DFT results

formula	symmetry	theory	remark	formation energy [eV/atom]
Ge1 Ir1 Zr1	P-6m2	vdW-DF-cx	-	-0.86
ordered GaAs0.25P0.75	P-43m	PET-OMAD-S (machine-learned potential)	-	-0.38
Pb3 S4 Se2 Sn3	P3m1	DFT (r2SCAN)	-	-0.55
Cd1 Mg2 S4 Zn1	R3m	DFT (PBEsol)	-	-1.01
As1 F2 O6 P1 Se1	P3	DFT-LDA	doubtful: it includes the strain energy of another functional's geometry	-1.68
ordered Mg0.2Zn0.8Se	I-4	DFT-LDA	-	-0.71
Al2 Ga1 N4 Sc1	P3m1	DFT (r2SCAN)	-	-1.41
Ca2YS3	P-3m1	OFR2	doubtful: it includes the strain energy of another functional's geometry	-2.26